DFT results

Compound	Space group	Case	Theory	Remark	Result	experiment
LiMgInO3	Imm2, No. 44	-	PET-OMat-S (machine-learned potential)	without LO-TO splitting	highest-frequency Γ mode without LO–TO splitting 553 1/cm	-
Kr	Pm-3n, No. 223	at 1.5 GPa	HSE06+D3	-	calculated Eg 8.43 eV	Kr (solid) at ambient pressure: band gap 11.6 eV (direct)
Pt3Au2	P-3m1, No. 164	+1% biaxial strain in the (11-20) plane	r2SCAN+rVV10	-	electronic DOS in a window of about ±0.2 eV centered on the Fermi energy 0.883 states/eV per atom	-
MgYZn2Al	I-4m2, No. 119	-	r2SCAN meta-GGA	-	calculated Eg 0.00 eV	-
Ta2ZrCN2	P3m1	-	HSE06 hybrid DFT	-	ΔHf -1.10 eV/atom	-
Ni2PdIn	P4/mmm, No. 123	-	r2SCAN meta-GGA	-	net spin moment 0.21 μB/atom	-
bct Si	I4/mmm, No. 139	at 4 GPa	DFT (PBEsol)	-	lowest zone-center optical phonon frequency (negative if imaginary) 118.0 1/cm	-
PtCuAl6	P4/mmm	-	MACE-MPA-0 (machine-learned potential)	-	bulk elastic modulus 113 GPa	-
AgZnAsS4	I-4, No. 82	-	MACE-MPA-0 (machine-learned potential)	-	ΔHf -0.23 eV/atom	-
ZrCu2Ga	Fm-3m	-	OFR2	-	electronic DOS in a window of about ±0.2 eV centered on the Fermi energy 0.293 states/eV per atom; avg. Fermi velocity vF 7.577 10⁵ m/s	-
TiMo7	P4/mmm, No. 123	-	DFT (PBEsol)	-	lowest zone-center optical phonon frequency (negative if imaginary) 155.3 1/cm	-
chalcopyrite GaAlAs2	I-42d, No. 122	-	B1WC	doubtful: it includes the strain energy of another functional's geometry	relative energy E_rel (reference: R3m structure) 2.76 meV per atom	-